DFT results

According to mBJ, RbLiSnCl6 (P312) (-0.8% (0001) biaxial strain) has a calculated direct gap E_g,dir of 4.473 eV.
According to M06-2X, KBaSeBr (P4/mmm) has a calculated direct gap E_g,dir of 5.200 eV.
At the PET-OMAD-S (machine-learned potential) level, Cu3VSe3Te (R3m) shows a G_Hill of 20.69 GPa, a Young's modulus (Voigt–Reuss–Hill average) of 52.59 GPa, a C11 of 62.39 GPa, a C12 of 21.94 GPa, a C13 of 27.35 GPa and a C33 of 67.08 GPa.
According to DFT-HSE06, Hf4RhZn (P4/mmm) (+1% (001) biaxial strain) has a calculated band-gap energy of 0.00 eV.
At the DFT-PBEsol level, Zn2InNO2 (Cmc2_1) shows a G_Hill of 42.63 GPa, a Young's modulus (Voigt–Reuss–Hill average) of 115.8 GPa, a VRH Poisson's ratio of 0.358, a v_L (polycrystal) of 5.571 km/s and a polycrystalline shear wave velocity of 2.619 km/s.
According to DFT-r2SCAN, CaPdNiP2 (I-4m2) (uniaxial strain ∥ [001]: +3.6%, transverse dimensions constant) has a mean density of states in a window of roughly ±0.2 eV centred on E_F of 0.464 states/eV per atom, an energy difference ΔE with respect to the unstrained lattice of 13.33 meV per atom and a uniaxial stress σ (positive in tension) of 7.200 GPa.
At the DFT-HSE06 level, ZrSn2Ga (I4/mmm) shows a calculated band-gap energy of 0.00 eV.
According to HSE12s, Ir2Ag3 (R-3m) has a lowest optical-branch frequency at the BZ center (negative for an imaginary mode) of 35.35 cm^-1.